Computed values

With r2SCAN+U, we obtain for EuCoF6 (P-1) an effective mass of holes in the [1−1−1] direction of 14 m0.

Calculations on Zr3PdPt2ZnIn2 (Amm2) with r²SCAN yield an electric field gradient V_zz at Pt of 34.0 ×10²¹ V/m² and an asymmetry parameter η of the Pt EFG tensor of 0.32.

Calculations on cobalt(II) telluride (CoTe) (P6_3/mmc) with r2SCAN with spin–orbit coupling yield a magnetocrystalline anisotropy constant of 3.57 MJ/m³ and a magnetic anisotropy ΔE of 0.83 meV per magnetic atom.

With r²SCAN, we obtain for YCu3Pt4O12 (Im-3) a D_sw of 620 meV Å² and an exchange stiffness of 2.5 pJ/m.

With r2SCAN+rVV10 with HSE06 band edges, we obtain for Ta on W's site in WO(P2O7) (C2/m) (in the growth that favours it most) an E_f(q = 0, E_F = E_VBM) of 2.21 eV and an E_f(q = -1, E_F = E_VBM) of 3.44 eV.

With r2SCAN+rVV10, we obtain for Cs8Au3Br4 (C2/m) a conduction-band density-of-states effective mass of 1.9 m0, a conduction-band effective DOS at 300 K of 6.4e+19 cm⁻³, an effective mass of holes of 3.6 m0, a density-of-states mass m_d* for holes of 5.0 m0 and an effective density of states in the valence band at 300 K of 2.8e+20 cm⁻³.

Calculations on a random alloy of Zn0.5Cu0.5WO4 (P2/c) with r²SCAN (remark: The cell didn't keep the structure that is given, since it was strained by 5%, so its values are those of a distorted form) yield a mean magnitude of m_s(Cu) inside atomic spheres of 0.69 μ_B.

With r2SCAN+U, we obtain for a substitutionally disordered alloy of ZnFe0.5V1.5O4 (I4_1/a) a ΔE_mix of 0.6 meV atom⁻¹, an interaction parameter of mixing Ω_mix of 0.011 eV per shared site, a net spin magnetic moment per atom of 0.00 μB/atom and a volume in excess of the Vegard's law prediction of 0.0 %.

With r²SCAN, we obtain for Cu2CdSnSe3S (Cm) a S rms displacement from equilibrium along a, ⟨u_a²⟩^(1/2), at 298 K of 0.104 Å, a √⟨u_b²⟩ of S at 298 K of 0.112 Å and an rms vibrational amplitude of sulfur in the c direction at 298 K of 0.101 Å.

Calculations on Fe3NiPt4 (Pmma) with r2SCAN with spin–orbit coupling yield a local orbital moment on Ni for spin quantisation along the a axis of 0.028 μ_B and an orbital moment μ_L of Ni for spins parallel to the c axis of 0.036 μ_B.

With r2SCAN with spin–orbit coupling, we obtain for Cu4MnS4 (I-42m) a magnetocrystalline anisotropy constant of -0.11 MJ/m³ and a magnetic anisotropy ΔE of -0.10 meV per magnetic atom.

With r²SCAN, we obtain for MgTaRhIr (I-4m2) a Ta quadrupolar coupling magnitude of 207 MHz, a max. NQR freq. (Ta) of 44.4 MHz, an electric field gradient V_zz at Rh of -0.13 ×10²¹ V/m², an electric field gradient V_zz at Ir of 4.64 ×10²¹ V/m² and an asymmetry parameter η of the Ir EFG tensor of 0.00.

Calculations on H2SeO4 (P212121) with r2SCAN+rVV10 yield an rms atomic displacement of hydrogen per Cartesian direction at 298 K of 0.179 Å, an rms atomic displacement of selenium per Cartesian direction at 298 K of 0.111 Å and an rms atomic displacement of oxygen per Cartesian direction at 298 K of 0.144 Å.

Calculations on Sc2FeAl8 (P4/mmm) with r²SCAN yield a Néel transition temperature of 576 K and a maximum spin wave speed c_max of 180 km/s.

Calculations on recoil-free γ-ray resonance absorption by iridium-193 in Ta3Nb3Ir2 (R32) with r²SCAN yield a quadrupole splitting ΔE_Q of Ir of -0.01 mm/s, an electric field gradient V_zz at Ir of -0.073 ×10²¹ V/m² and an asymmetry parameter η of the Ir EFG tensor of 0.00.

With r²SCAN, we obtain for CuAuIn2S4 (Fmm2) an In rms displacement from equilibrium along a, ⟨u_a²⟩^(1/2), at 298 K of 0.115 Å, a √⟨u_b²⟩ of In at 298 K of 0.116 Å, an rms vibrational amplitude of indium in the c direction at 298 K of 0.118 Å, a S rms displacement from equilibrium along a, ⟨u_a²⟩^(1/2), at 298 K of 0.111 Å, a √⟨u_b²⟩ of S at 298 K of 0.120 Å and an rms vibrational amplitude of sulfur in the c direction at 298 K of 0.108 Å.